Computed values

[transition-state theory on HSE06-D3(BJ)//r2SCAN+rVV10] amorphous SiO2 with 4.1 OH/nm², reaction O-H* + RuO4 → O-RuO3(OH)* at a full inhibitor layer of HCOOH (bound by HCOOH + OH* → CHO2* + H2O; 4.1 per nm²), less one molecule per cell,, 1.45 nm² slab cell, gas phase at 10 Pa (remark: not checked against measurements; its electronic state is in doubt; one patch of a glass that a learned potential made; the product can fall back, so it assumes a further step that takes 1 s; the slab has a lower form; with estimated vibrations): log10 of net reaction events per site per second at 150 °C, disregarding competing reactions = -25.4, log10 of net reaction events per site per second at 250 °C, disregarding competing reactions = -22.9, log10 of net reaction events per site per second at 350 °C, disregarding competing reactions = -21.2
[transition-state theory on ωB97M-V//r2SCAN+rVV10] a-Si3N4 with 4.3 NH2/nm² and 4.3 NH/nm², reaction NH2* + CF3COOH → O2CCF3* + NH3, 1.16 nm² slab cell, gas phase at 10 Pa (remark: r2SCAN+rVV10 missed its lab check on sticking probabilities; its edge-sharing tetrahedra may be unusually reactive; one patch of a glass that a learned potential made; the slab has a lower form): log10 of net reaction events per site per second at 150 °C, disregarding competing reactions = 2.9, log10 of net reaction events per site per second at 250 °C, disregarding competing reactions = 2.2, log10 of net reaction events per site per second at 350 °C, disregarding competing reactions = 1.7, log10 of net reaction events per site per second at 450 °C, disregarding competing reactions = 1.4
[transition-state theory on r2SCAN+rVV10] bare Ru(0001), reaction BuSH → C4H9S* + H* (by C-H scission; BuSH = butanethiol), 1.01 nm² cell, gas at 10 Pa (remark: this method missed its lab check on sticking probabilities; assumes that the H is carried off; with estimated vibrations): log10 of net reaction events per site per second at 150 °C, disregarding competing reactions = 4.4, log10 of net reaction events per site per second at 250 °C, disregarding competing reactions = 4.4, log10 of net reaction events per site per second at 350 °C, disregarding competing reactions = 4.3, log10 of net reaction events per site per second at 450 °C, disregarding competing reactions = 4.3
[transition-state theory on rev-vdW-DF2//r2SCAN+rVV10] bare W(110) slab, reaction SiMe3(OMe) → C4H11OSi* + H* (by C-H scission; SiMe3(OMe) = methoxytrimethylsilane), 1.13 nm² slab cell, gas phase at 10 Pa (remark: this method missed its lab check on sticking probabilities; assumes that the H is carried off): log10 of net reaction events per site per second at 150 °C, disregarding competing reactions = 4.3, log10 of net reaction events per site per second at 250 °C, disregarding competing reactions = 3.6, log10 of net reaction events per site per second at 350 °C, disregarding competing reactions = 2.8, log10 of net reaction events per site per second at 450 °C, disregarding competing reactions = 2.2
[transition-state theory on ωB97M-V//r2SCAN+rVV10] amorphous Al2O3 with 7.2 OH/nm², reaction O-H* + AlMe2(OiPr) → O-AlMe(OiPr)* + CH4 (AlMe2(OiPr) = isopropoxodimethylaluminium), 1.11 nm² slab cell, gas phase at 10 Pa (remark: r2SCAN+rVV10 missed its lab check on sticking probabilities; includes a surface proton's move; one patch of a glass that a learned potential made; the slab has a lower form; with estimated vibrations): log10 of net reaction events per site per second at 150 °C, disregarding competing reactions = 1.8, log10 of net reaction events per site per second at 250 °C, disregarding competing reactions = 3.9, log10 of net reaction events per site per second at 350 °C, disregarding competing reactions = 4.3, log10 of net reaction events per site per second at 450 °C, disregarding competing reactions = 4.3